Simulation summary

cubic MgPb₃Se₄ (magnesium lead selenide) [Pm3̄m] / SCAN (remark: doubtful: the cell and its end members may not have kept one structure) / excess enthalpy over a mechanical mixture of Fm3̄m PbSe and Fm3̄m MgSe 92.44 meV/atom
tetragonal MgPbSe₂ (magnesium lead selenide) [P4/mmm] / PET-OMAD-S (machine-learned potential) / excess enthalpy over a mechanical mixture of Fm3̄m PbSe and Fm3̄m MgSe 115.5 meV/atom
cubic Mg₃PbSe₄ (magnesium lead selenide) [Pm3̄m] / DFT (PBE) (remark: doubtful: it includes the strain energy of another functional's geometry) / excess enthalpy over a mechanical mixture of Fm3̄m PbSe and Fm3̄m MgSe 113.4 meV/atom